DFT results

- InGaO3 (0001) (No. 148), thickness t = 19.1 Å: HSE06@PBE electron affinity 4.39 eV
- α-quartz SiO2 (0001), thickness t = 5.5 Å: HSE06@PBE electron affinity 4.33 eV; vs experiment: SiO2 (amorphous): electron affinity 0.9 eV (300 K, approximate)
- GaAl2PAs2 (Imm2), (010) surface, 18.0 Å film: HSE06@PBE electron affinity 3.98 eV
- MgZnSSe (P3m1), (11-20) surface, 8.0 Å film: r2SCAN electron affinity 3.18 eV